Ca4Pd3PtIn2 [P1] / r²SCAN+SOC (remark: doubtful: it includes the strain energy of another functional's geometry) / alloy formation enthalpy from the C2/c parent compounds Ca₂Pt₂In and Ca₂Pd₂In: -2.122 meV atom⁻¹